crystal	system	theory	remark	I$_{IR}$ per cell (E ⊥ surface) [km/mol]
(101) surface of low cristobalite (SiO$_2$) carrying 2.4 Me3SiO and 2.4 OH groups per nm²	band of the O-H stretch of OH bonded to Si (one mode per cell) at the reacting site before the step O-H* + SiMe3(NMe2) → O-SiMe3* + HNMe2, supercell cross-section 1.6 nm²	r²SCAN+rVV10	not checked against measurements; one of several forms of this termination	4.8
NH$_2$/NH-terminated β-Si$_3$N$_4$(0001) (6.0 NH$_2$ nm⁻², 6.0 NH nm⁻²)	band of the bend of NH bonded to two Si (2 modes per cell) at the reacting site before the step Ru(dmbd)(CO)3 → Ru(dmbd)(CO)2* + CO (dmbd = 2,3-dimethylbutadiene), supercell cross-section 1.5 nm²	rev-vdW-DF2	not checked against measurements	23